When lanthanum zinc hafnium arsenide (LaZnHfAs₃) (No. 11) is calculated with HSE06 hybrid DFT (remark: doubtful: it includes the strain energy of another functional's geometry), the ΔHf is -1.10 eV per atom. When the Zr-Au-Zn compound Zr₆AuZn (No. 200) is calculated with r2SCAN meta-GGA, the ΔHf is -0.26 eV per atom.